{"formula": "Σ5 (110)/(7-10)[001] asymmetric tilt grain boundary in bcc Fe", "xc": "r²SCAN", "remark": "this method missed its lab check; r2SCAN probably overstates its magnetism", "σ_GB (grain boundary energy) [J/m^2]": 1.471, "boundary excess volume V_xs per unit area [Å]": 0.32}
{"formula": "the Σ11 (332)[1-10] symmetric tilt grain boundary in rock-salt HfN", "xc": "r²SCAN", "remark": "not checked against measurements; may depend on the cell's size", "grain boundary formation energy [J/m^2]": 1.538, "V_xs/A [Å]": 0.57}